Crystal & Symmetry & System & Functional & Result \\
\hline
RuCuGe2 & Pmn21 & - & r2SCAN & cell volume per atom 15 Å³/atom \\
Sc$_8$Cs$_3$S$_{12}$ & #10 & (001) face & r2SCAN & E$_{vac}$ − E$_F$ 2.1 eV \\